DFT-HSE06 predicts that the Va_Ga-H_i complex in gallium(III) phosphide (GaP) (charge 0, spin 1, about C3v symmetry, nucleus: P with 4 Ga at 2.36 to 2.37 Å, 3.9 Å from the atom with the most spin, mean of 3 alike) (remark: the isotropic part lacks core polarization) has a principal ³¹P hyperfine value (smallest in size) of 3.25 MHz, a principal ³¹P hyperfine value (middle in size) of 3.47 MHz and a principal ³¹P hyperfine value (largest in size) of 22.0 MHz.